According to r2SCAN+rVV10, MnSeO4 (space group Cmcm, no. 63) has a theoretical density of 4.28 g/cm3, a signed distance to the hull of all other phases (positive above) of 218 meV/atom and an energy of cohesion of 4.16 eV per atom. Experimentally, it has a density of 4.175 g/cm³ (α, NiSO4 type, X-ray density). At the r2SCAN+U level, Ba2NiRuO6 (space group C2/m, no. 12) shows a theoretical density of 6.53 g/cm3. According to r²SCAN, Ag2BiCu2Pd2O8 (space group Fmmm, no. 69) has a theoretical density of 6.58 g/cm3, an energy of cohesion of 3.72 eV per atom and a density of states at the Fermi level of 0.408 per eV per atom. According to r²SCAN, DyCuF6 (space group I4/m, no. 87) has a theoretical density of 4.48 g/cm3. At the r²SCAN level, Sc2Ti2B5C (space group R-3m) shows a theoretical density of 4.03 g/cm3, a signed distance to the hull of all other phases (positive above) of 32 meV/atom, an energy of cohesion of 6.53 eV per atom and a density of states at the Fermi level of 0.26 per eV per atom. At the r2SCAN+D4 level, N2S3Cl2 (space group P2_1, no. 4) shows a theoretical density of 2.10 g/cm3 and a signed distance to the hull of all other phases (positive above) of 335 meV/atom. According to r²SCAN, ScNi3B2 (space group P6/mmm) has a theoretical density of 6.52 g/cm3, a signed distance to the hull of all other phases (positive above) of 52 meV/atom, an energy of cohesion of 5.57 eV per atom and a density of states at the Fermi level of 0.60 per eV per atom. At the r²SCAN level, PdF4 (space group Cmce) (no spin) shows a theoretical density of 4.97 g/cm3, an energy of cohesion of 2.80 eV per atom and a density of states at the Fermi level of 0.47 per eV per atom. According to r²SCAN, TlAg4CuSe3 (space group P2, no. 3) has a theoretical density of 8.07 g/cm3, a signed distance to the hull of all other phases (positive above) of 31 meV/atom and an energy of cohesion of 2.96 eV per atom. According to r²SCAN, Na3Mo4O12 (space group P4/mmm, no. 123) has a theoretical density of 4.70 g/cm3, a signed distance to the hull of all other phases (positive above) of 17 meV/atom, an energy of cohesion of 5.32 eV per atom and a density of states at the Fermi level of 0.19 per eV per atom. At the PBE level, ZrCrRh6C (space group F-43m, no. 216) shows a theoretical density of 10.26 g/cm3, a signed distance to the hull of all other phases (positive above) of 38 meV/atom, an energy of cohesion of 6.16 eV per atom and a density of states at the Fermi level of 0.98 per eV per atom. According to r²SCAN, EuHfO3 (space group Imma, no. 74) has a theoretical density of 9.27 g/cm3 and an energy of cohesion of 7.02 eV per atom. At the r²SCAN level, Ti2NH (space group I4_1/amd, no. 141) shows a theoretical density of 4.89 g/cm3, an energy of cohesion of 5.34 eV per atom and a density of states at the Fermi level of 0.48 per eV per atom. At the r²SCAN level, PdPtAs (space group P-62m, no. 189) shows a theoretical density of 13.00 g/cm3, an energy of cohesion of 4.48 eV per atom and a density of states at the Fermi level of 0.557 per eV per atom. According to r2SCAN+U, Mn7O12 (space group C2/m) has a theoretical density of 4.40 g/cm3 and a signed distance to the hull of all other phases (positive above) of 74 meV/atom. At the r2SCAN+rVV10 level, AlP3O9 (space group R32) shows a theoretical density of 2.19 g/cm3, a signed distance to the hull of all other phases (positive above) of 24 meV/atom and an energy of cohesion of 5.65 eV per atom. Experiment gives AlP3O9 (phase not stated) a density of 2.779 g/cm³ (298 K, tetragonal). According to r2SCAN+rVV10, CuZn2GaSe4 (space group I-4) has a theoretical density of 5.48 g/cm3, a signed distance to the hull of all other phases (positive above) of 6 meV/atom and an energy of cohesion of 3.36 eV per atom. At the r²SCAN level, CaLa2MnO (space group P4/mmm, no. 123) shows a theoretical density of 5.18 g/cm3, a signed distance to the hull of all other phases (positive above) of 136 meV/atom, an energy of cohesion of 4.36 eV per atom and a density of states at the Fermi level of 0.72 per eV per atom. At the r2SCAN+rVV10 level, NaCrCl3 (space group P2_1/c, no. 14) shows a theoretical density of 2.86 g/cm3 and an energy of cohesion of 3.48 eV per atom. At the r²SCAN level, CaMg2Al2 (space group I4/mmm, no. 139) shows a theoretical density of 1.99 g/cm3, an energy of cohesion of 2.53 eV per atom and a density of states at the Fermi level of 0.32 per eV per atom. According to r²SCAN, YPt2Be2 (space group I4/mmm, no. 139) has a theoretical density of 10.63 g/cm3, an energy of cohesion of 5.51 eV per atom and a density of states at the Fermi level of 0.406 per eV per atom. According to r²SCAN, Fe2Se3 (space group C2/m) has a theoretical density of 4.43 g/cm3 and an energy of cohesion of 3.74 eV per atom. At the r²SCAN level, TlNbSe3 (space group Cmc21) shows a theoretical density of 6.39 g/cm3, a signed distance to the hull of all other phases (positive above) of 54 meV/atom, an energy of cohesion of 3.95 eV per atom and a density of states at the Fermi level of 0.09 per eV per atom. According to r²SCAN, CsC2N3 (space group R3, no. 146) (spin-paired calculation) has a theoretical density of 3.52 g/cm3 and an energy of cohesion of 5.25 eV per atom.